First-principles data

According to r²SCAN, an In atom (bonded to 5 O; 3.18 Å from the defect) at an O vacancy holding two H (charge 0; as two H on metals; the missing O was bonded to 2 In and 1 Ga; nearest metals Ga at 1.8 Å, In at 2.3 Å, Zn at 2.8 Å, In at 2.9 Å and Zn at 3.5 Å) in a-InGaZnO4 (cooling rate 270 K/ps) (remark: such values missed their lab check, which had only other elements; a learned potential made the glass; includes a lasting rearrangement of the glass) has a quadrupole coupling C_Q of ¹¹⁵In of 163 MHz and a field-gradient asymmetry η of 0.71.

At the LAK on r2SCAN geometries level, an In atom (bonded to 5 O at 2.05 to 2.25 Å) in amorphous In-Ga-Zn oxide (In:Ga:Zn = 5:1:6) (defect-free, quenched sample 2) (remark: such values missed their lab check, which had only other elements; a learned potential made the glass) shows a quadrupole coupling C_Q of ¹¹⁵In of 150 MHz.

At the HSE06 on r2SCAN geometries level, an In atom (bonded to 5 O at 2.05 to 2.27 Å) in amorphous multicomponent oxide with In, Ga and Zn cations in a mole ratio of 2:1:1 (defect-free, quenched sample 1) (remark: such values missed their lab check, which had only other elements; a learned potential made the glass) shows a quadrupole coupling C_Q of ¹¹⁵In of -291 MHz.

According to LAK on r2SCAN geometries, an In atom (bonded to 6 O; 3.98 Å from the defect) at an O vacancy (charge 0; the missing O was bonded to 1 In, 1 Ga and 2 Zn; nearest metals Zn at 1.5 Å, Ga at 1.7 Å, In at 1.9 Å, Zn at 2.6 Å and Zn at 3.6 Å) in amorphous multicomponent oxide with In, Ga and Zn cations in a mole ratio of 2:1:2 (remark: such values missed their lab check, which had only other elements; a learned potential made the glass) has a quadrupole coupling C_Q of ¹¹⁵In of 267 MHz.

At the LAK on r2SCAN geometries level, an In atom (bonded to 6 O; 2.60 Å from the defect) at interstitial H (charge -1; as a hydroxyl; nearest metals Ga at 2.3 Å, In at 2.6 Å, In at 2.7 Å, Ga at 2.7 Å and In at 2.9 Å) in amorphous multicomponent oxide with In, Ga and Zn cations in a mole ratio of 2:2:1 (remark: such values missed their lab check, which had only other elements; a learned potential made the glass; the structure isn't a minimum in HSE06; metals trap two of the electrons, and in HSE06 such forms are almost never as stable as charge +1; the sign means little, as η is near 1) shows a quadrupole coupling C_Q of ¹¹⁵In of -183 MHz.

At the r²SCAN level, an In atom (bonded to 6 O at 2.03 to 2.53 Å) in amorphous multicomponent oxide with In, Ga and Zn cations in a mole ratio of 4:2:3 (defect-free, quenched sample 4) (remark: such values missed their lab check, which had only other elements; a learned potential made the glass) shows a quadrupole coupling C_Q of ¹¹⁵In of -307 MHz and a field-gradient asymmetry η of 0.71.

At the r²SCAN level, an In atom (bonded to 6 O at 2.11 to 2.29 Å) in amorphous In2O3 (defect-free, quenched sample 1) (remark: such values missed their lab check, which had only other elements; a learned potential made the glass; the sign means little, as η is near 1) shows a quadrupole coupling C_Q of ¹¹⁵In of -134 MHz and a field-gradient asymmetry η of 1.

According to r2SCAN with semicore states, an In atom (bonded to 5 O at 2.05 to 2.29 Å) in amorphous In-Ga-Zn oxide (In:Ga:Zn = 3:1:1) (defect-free, quenched sample 4) (remark: such values missed their lab check, which had only other elements; a learned potential made the glass) has a quadrupole coupling C_Q of ¹¹⁵In of 264 MHz.

According to LAK on r2SCAN geometries, an In atom (bonded to 5 O at 2.08 to 2.22 Å) in amorphous indium gallium oxide with an atomic In:Ga ratio of 3:1 (defect-free, quenched sample 2) (remark: such values missed their lab check, which had only other elements; a learned potential made the glass) has a quadrupole coupling C_Q of ¹¹⁵In of 146 MHz.

According to r2SCAN with semicore states, an In atom (bonded to 5 O at 2.04 to 2.22 Å) in amorphous multicomponent oxide with In, Ga and Zn cations in a mole ratio of 10:1:1 (defect-free, quenched sample 4) (remark: such values missed their lab check, which had only other elements; a learned potential made the glass; the sign means little, as η is near 1) has a quadrupole coupling C_Q of ¹¹⁵In of -160 MHz.